Calculated properties

the study of doping limits (r2SCAN+rVV10, against HSE06's band edges) gives AgMgZnAlTe4 [I-4] a p-type doping limit relative to the valence band maximum of 0.50 eV and an n-type doping limit below the CBM of 1.10 eV.